First-principles data

| Formula | Symmetry | System | Method | Remark | Result |
|---|---|---|---|---|---|
| Cs2PdBi2 | Cmcm | (010) surface, 15.1 Å film | HSE06 | - | electron affinity 1.66 eV |
| Cd2Pb2S5Sn | Cm, monoclinic | - | r2SCAN | - | direction-averaged hole mass m_h (harmonic mean) 0.400 m₀ |
| Ge15Si | P1, triclinic | neutral Ge vacancy defect (Vac_Ge) (site 8 of 15), 32-atom cell | HSE06 | - | calculated highest occupied to lowest unoccupied eigenvalue gap 0.000 eV |
| PbSn2Te3 | Immm, orthorhombic | (100) surface plane, 6.7 Å film | HSEsol+SOC | doubtful | work function 4.49 eV |